Simulation summary

## Bi$_5$Fe$_2$O$_{12}$(1 1 $\bar{1}$) [C2/m, #12], Bi-terminated, with 3 O beneath
r2SCAN results
work function: 4.81 eV

## C$_{12}$H$_8$Cl$_2$CoN$_4$S$_2$(1 1 0) [P$\bar{1}$, #2], terminated by a half layer of H, with H beneath, from the bulk band edges
HSE06 results
conduction band minimum below the vacuum level: 2.77 eV

## BiCuOTe [P4/nmm, #129], Cu interstitial migration, ion charge: 1, path: the easiest
r2SCAN on a learned potential's paths results
diffusion barrier: 0.10 eV

## MgCdO$_2$ [R3m, #160], Cl$_\text{O}$, crystallographic site 3a located at 0, 0, 0.37
HSE06 results
trap level E$_t$ − E$_v$ (+/0): 2.11 eV
trap depth E$_c$ − E$_t$ (+/0): 0.06 eV

## RbTi$_2$Br$_9$ [P2/c, #13], vanadium substitutional on Ti
r2SCAN+rVV10 with HSE06 band edges results
ZPL energy for hole capture by the -1 charge state: 1.75 eV
structural relaxation energy after a defect of charge -1 captures a hole: 0.39 eV
avg. phonon energy (h⁺ capture at q = -1): 26 meV
lower limit of the Huang-Rhys parameter for hole capture at q = -1: 14.9
classical barrier for nonradiative hole capture in charge state -1: 1.16 eV
free-to-bound emission peak (radiative hole capture, initial q = -1): 1.35 eV

## Li3SbO4 [P2/c], W on Sb's site
r2SCAN with HSE06 band edges results
ZPL energy for hole capture by the 0 charge state: 3.94 eV
structural relaxation energy after a defect of charge 0 captures a hole: 1.17 eV
avg. phonon energy (h⁺ capture at q = 0): 76 meV
lower limit of the Huang-Rhys parameter for hole capture at q = 0: 15.3
classical barrier for nonradiative hole capture in charge state 0: 1.64 eV
free-to-bound emission peak (radiative hole capture, initial q = 0): 2.77 eV

## Cd$_{0.875}$Zn$_{0.125}$GeP$_2$ [I$\bar{4}$2d, #122], statistically disordered mixed crystal
r2SCAN results
volume per atom: 22.1 Å^3/atom

## α-HIO$_3$(1 0 1), O-terminated, with O beneath, from the bulk band edges
HSE06 results
conduction band minimum below the vacuum level: 3.73 eV